crystal	system	functional	O 2p share of the extra electron's orbital in the fragmented anion [%]	C 2p share of the extra electron's orbital in the fragmented anion [%]	C 2s share of the extra electron's orbital in the fragmented anion [%]	share of the extra electron's orbital in the fragmented anion that lies outside the free atoms' occupied shells [%]	root-mean-square radius of the extra electron's orbital in the fragmented anion [Å]
gaseous C(OH)2	name: dihydroxocarbon	ωB97M-V//ωB97X-D3(BJ)	38	23	20	19	1.7